DFT results

Within DFT-PBEsol, SnGe (P63mc) is found to have a formation energy per atom of 0.04 eV atom⁻¹.
Within DFT (LDA), Ag3Cu3Sn2 (Pm) (remark: doubtful: it includes the strain energy of another functional's geometry) is found to have a formation energy per atom of 0.07 eV atom⁻¹.
Within DFT-r2SCAN, Rb3Bi (P63/mmc) (remark: doubtful: it includes the strain energy of another functional's geometry) is found to have a formation energy per atom of -0.48 eV atom⁻¹.
Within PW91, Ti7NbC4 (R3m) (remark: doubtful: it includes the strain energy of another functional's geometry) is found to have a formation energy per atom of -0.71 eV atom⁻¹.
hexagonal lanthanum(III) oxide was studied in PBEsol+D3(BJ) (remark: doubtful: it includes the strain energy of another functional's geometry), where its formation energy per atom equals -3.51 eV atom⁻¹. In experiments on it, the formation enthalpy is -1794.1 kJ/mol (298 K).
Ta3Mn3Sn2 (P-6m2) was studied in DFT-PBE (remark: doubtful: it includes the strain energy of another functional's geometry), where its formation energy per atom equals 0.14 eV atom⁻¹.
B2 MgSc (Pm-3m) was studied in DFT (LDA), where its formation energy per atom equals -0.02 eV atom⁻¹.
Within LAK, Al4AsP2Sb (Cm) (remark: doubtful: it includes the strain energy of another functional's geometry) is found to have a formation energy per atom of -0.53 eV atom⁻¹.
Li12Cl9IBr2 (C2/m) was studied in DFT (LDA), where its formation energy per atom equals -2.05 eV atom⁻¹.
Within DFT-PBEsol, Ba2ZrTiO6 (Fm-3m) is found to have a formation energy per atom of -3.31 eV atom⁻¹.
Within DFT-PBE, FeCo8Se3S5 (I4mm) (remark: doubtful: it includes the strain energy of another functional's geometry) is found to have a formation energy per atom of -0.34 eV atom⁻¹.
KNaTaNbO6 (Pmmm) was studied in DFT-PBEsol, where its formation energy per atom equals -2.67 eV atom⁻¹.
Within PET-OMat-S (machine-learned potential), Ba3Cd2Sb4 (C2/m) is found to have a formation energy per atom of -0.77 eV atom⁻¹.
Within PET-MAD-S 1.6 (machine-learned potential), PbCd2Zn3Se6 (Cm) is found to have a formation energy per atom of -0.73 eV atom⁻¹.
Within DFT-PBE, Ga3AlP4 (Amm2) is found to have a formation energy per atom of -0.48 eV atom⁻¹.
Within PBE+D3(BJ), WCTe (Cmc21) is found to have a formation energy per atom of 0.58 eV atom⁻¹.
In2Ga4AlAuSb8 (Cm) was studied in DFT-PBEsol (remark: doubtful: it includes the strain energy of another functional's geometry), where its formation energy per atom equals -0.02 eV atom⁻¹.
Sn5SiGe6 (P31m) was studied in DFT-PBE, where its formation energy per atom equals 0.05 eV atom⁻¹.
Within r2SCAN+D3(BJ), CsTlClI (P4mm) (remark: doubtful: it includes the strain energy of another functional's geometry) is found to have a formation energy per atom of -1.57 eV atom⁻¹.
Within DFT (LDA), Pb2SeTe (Cm) (remark: doubtful: it includes the strain energy of another functional's geometry) is found to have a formation energy per atom of -0.41 eV atom⁻¹.
CaSiGe (R3m) was studied in DFT-PBEsol, where its formation energy per atom equals -0.45 eV atom⁻¹.
HfCoNiSi2 (I-4m2) was studied in DFT-PBEsol, where its formation energy per atom equals -0.80 eV atom⁻¹.
Within DFT-PBE, Hf4AgZnAl2Ga4 (P-1) (remark: doubtful: it includes the strain energy of another functional's geometry) is found to have a formation energy per atom of -0.35 eV atom⁻¹.
TiBiSc2O6 (R3) was studied in DFT-PBEsol, where its formation energy per atom equals -2.83 eV atom⁻¹.
RbNa3F4 (Pm-3m) was studied in DFT-PBEsol, where its formation energy per atom equals -2.57 eV atom⁻¹.
SnGeSi4N8 (Pm) was studied in revPBE+D3(BJ) (remark: doubtful: it includes the strain energy of another functional's geometry), where its formation energy per atom equals -0.64 eV atom⁻¹.
Mg2CdC3N6 (C2/m) was studied in PET-MAD-S 1.6 (machine-learned potential), where its formation energy per atom equals -0.56 eV atom⁻¹.
LiNbF3 (R-3c) was studied in DFT-PBEsol, where its formation energy per atom equals -2.06 eV atom⁻¹.
TiMo2Si6 (C222) was studied in PET-OMat-S (machine-learned potential), where its formation energy per atom equals -0.50 eV atom⁻¹.
Within DFT (LDA), Na2Li2Ta3NbO12 (R3) (remark: doubtful: it includes the strain energy of another functional's geometry) is found to have a formation energy per atom of -3.05 eV atom⁻¹.
Within PET-OMat-S+D3(BJ) (machine-learned potential), W2MoS3Se3 (Cm) is found to have a formation energy per atom of -0.78 eV atom⁻¹.
Within DFT-PBEsol, FeCoO2 (P4/mmm) (remark: not the ground state) is found to have a formation energy per atom of -0.75 eV atom⁻¹.